ZnSiN2 (Pna21), on the lattice of ZnGeN2 by DFT (PBEsol) → mean NN distance 1.864 Å, average Si-site bond length (4 nearest neighbors) 1.795 Å
tetragonal SrPd2AsP (I4mm) by LAK → DOS near EF (about ±0.2 eV) 0.374 states/eV per atom
trigonal NbSiC2 (P3m1) by MACE-MPA-0 (machine-learned potential) → V/N 12.3 Å³/atom
tetragonal AlHf2VO8 (I-4) by PET-OMat-S (machine-learned potential) → V/N 10.5 Å³/atom